Simulation summary

DFT-PBEsol gives a Na-for-Ca substitution (Na_Ca) in tetragonal CaRuNiSi2 in #119 (1 of 5 replaced) a substitution energy E_sub of 1.82 eV. hybrid DFT (HSE06) gives the monoclinic Ge2Si2C (010) surface in #8 (thickness t = 7.2 Å) a calculated E_g^dir of 0.720 eV. hybrid DFT (HSE06) gives Ba substituting for K in K2Ag2TiSe4 in C222 (1 in 8) a calculated maximum gap around the Fermi energy of 1.366 eV, a calculated energy gap between occupied and unoccupied states of 0.419 eV, a M_tot per cell of 1 μB and a maximum local spin moment of 0.423 μB. SOGGA predicts that the (10-10) surface of Pt3Ag2 in P-3m1 (9.5 Å film) has a work function Φ of 4.84 eV. MACE-MPA-0 (machine-learned potential) predicts that rhombohedral YBi3C6N12 in #146 has a G_Hill of 17.35 GPa, an E_Hill of 48.57 GPa, a maximum zone-centre phonon frequency ω_max of the modelled cell of 2244 cm-1, an enthalpy of mixing ΔH_mix from the R-3c end members Y2C3N6 and Bi2C3N6 of -1.089 meV/atom, a ν (Hill average) of 0.400 and a polycrystalline longitudinal elastic wave velocity v_l of 4.991 km/s. DFT-PBEsol predicts that the orthorhombic CsRbPdSe2 (100) surface in #44 (thickness t = 3.8 Å) has a CBM depth below vacuum of 3.37 eV. HSEsol gives the rhombohedral Bi2Se3 (0001) surface in #167 (thickness t = 6.5 Å) a CBM depth below vacuum of 3.85 eV. DFT (LDA) gives a neutral Ti antisite on the Al site (Ti_Al) in Ti3AlCN MAX phase in #164 (calculated in a cell of 48 atoms) a density of electronic states g(E) within roughly 0.4 eV on either side of the Fermi level of 0.480 states/eV per atom. DFT-PBEsol predicts that TlAsSe3 in P21 has a v_t (polycrystal) of 1.068 km/s and a Debye temperature (elastic) of 118.0 K. hybrid DFT (HSE06) predicts that monoclinic NbCr2Mn3Ru6 in #12 (remark: doubtful: it includes the strain energy of another functional's geometry) has an enthalpy of formation of -0.03 eV/atom. r²SCAN+D3(BJ) gives the (11-20) surface of Zr4GeC2As in P-6m2 (8.4 Å film) a surface energy σ of 2.27 J m-2. DFT (r2SCAN) predicts that the tetragonal CaMgZn2Al (100) surface in #119 (thickness t = 8.4 Å) has an average distance from each atom to its closest neighbor of 2.643 angstrom, a slab thickness between the outermost nuclei of 6.451 angstrom and a shortest interatomic distance of 2.440 angstrom.